AgBiSe2 [I41/amd]; r2SCAN+rVV10; ⟨q_Bader⟩(Ag) 0.39 e; ⟨q_Bader⟩(Bi) 1.13 e; ⟨q_Bader⟩(Se) -0.76 e
CaLaGa2 [P4/mmm]; r2SCAN; E_form -0.55 eV/atom